First-principles data

O vacancy with added S near the amorphous La₂O₃/amorphous SiO₂ interface, 1.8 Å into the amorphous La2O3 from interface 1 by TASK (remark: one site in one model; the defect moves or rebonds away from this site; includes a wider rearrangement of the stack; an unsure charge correction; its depth differs with its charge; the same calculation in HSE06 missed its lab check) → thermodynamic transition level ε(+2/0) relative to the valence band maximum of amorphous La₂O₃ 1.43 eV